{"compound": "Ca2 O6 Ru1 Sn1", "space_group": "P2₁/c, No. 14", "method": "DFT (r2SCAN)", "hole effective mass along the b axis [m0]": 9.9, "hole effective mass along [10−1] [m0]": 16, "hole effective mass at 21 degrees from the direction perpendicular to the bc plane [m0]": 24}
{"compound": "Y5Al", "space_group": "P4/mmm", "method": "DFT (r2SCAN)", "number of interstitial electrons per formula unit": 0.38}
{"compound": "Ag1 Al1 Cd2 Se4", "space_group": "I-42m, No. 121", "method": "r2SCAN+rVV10", "E_above_hull [meV per atom]": 0.0, "E_coh per atom [eV/atom]": 3.27, "density [g/cc]": 5.33}
{"compound": "Ca1 Rh1 Sn2", "space_group": "Cmcm, No. 63", "method": "DFT (r2SCAN)", "unscreened Drude plasma energy [eV]": 4.22, "minimum Drude plasma frequency over polarization directions [eV]": 3.64, "lowest plasmon energy [eV]": 14.65, "solar absorptance αs (opaque) [%]": 46, "VLT (10 nm film) [%]": 33, "spectral extent of optical hyperbolicity [eV]": 0.00}